Calculated properties

compound  symmetry  method  distance to the convex hull [meV/atom]  cohesive energy [eV per atom]  mass density [g/cm³]  spin-orbit-corrected formation energy per atom [eV per atom]
Sr2OsO5(OH)  P1  r2SCAN  0.0  5.13  5.79  -2.020
BaCuScTeSe2  Cmcm  r2SCAN+rVV10  40  4.66  5.64  -1.579